First-principles data

Formula, Case, Method, Remark, Segregation energy from its most stable site in bulk Rh (negative if bound) (most stable site) [eV]
fcc Rh Σ5 (310)[001] symmetric tilt grain boundary with N segregant, boundary loaded with 1.09 solute atoms per nm², PBEsol, the same calculation in r2SCAN missed its lab check, -1.31